{"compound": "ZrO2 in the tetragonal P42/nmc phase with 3.12% anion-site N substitution and compensating vacancies on 1.56% of the O sites", "system": "no applied stress or strain, modeled with a Zr32O61N2 cell", "method": "r2SCAN+rVV10", "Zr effective coordination number": 6.7, "mean bond length of zirconium atoms [Å]": 2.160, "O effective coordination number": 3.4, "mean bond length of oxygen atoms [Å]": 2.159, "N effective coordination number": 3.8, "mean bond length of nitrogen atoms [Å]": 2.165}
{"compound": "vacancy-compensated Gd-doped Pca2₁ ZrO2, Gd on 6.25% of cation sites and vacancies on 1.56% of O sites", "system": "zero stress, single Zr30Gd2O63 SQS, single domain, axis 1 ∥ long axis, axis 3 ∥ P (fluorite reference)", "method": "r2SCAN", "remark": "not checked against measurements", "d33 [pm/V]": -1.1, "d31 [pm/V]": -1.4, "d32 [pm/V]": -3.5, "d15 [pm/V]": -1.2, "d24 [pm/V]": 11.3, "effective d33,f of a film clamped by its substrate, along c [pm/V]": -2.70}